DFT results

Calculations on a substitutional Ru impurity at the Ir site (Ru_Ir) in rutile IrO2 (on 1 of 8 sublattice sites) with r²SCAN yield a density of states within about 0.4 eV of the Fermi level of 0.471 states/eV per atom.